Calculated properties

Task: estimate the GGA-PBEsol result for MgCdZn2S4 (space group P3m1) (+1.5% uniaxial strain along [0001]).
Answer: V/N 21.5 A^3/atom

Task: estimate the GGA-PBEsol result for cubic TiSnBa$_2$O$_6$ (space group Fm$\bar{3}$m).
Answer: heat of formation -2.81 eV/atom